platinum digermanide in Pnnm by Ziman's formula (on r2SCAN's electron-phonon coupling, with PBEsol's spin-orbit correction) => rise of the phonon-limited resistivity with temperature at 300 K in r2SCAN, with any correction for spin-orbit coupling 0.356 % per K
Ga4V2O9 in C2/c by r2SCAN+U => volume 9.9 Å³ per atom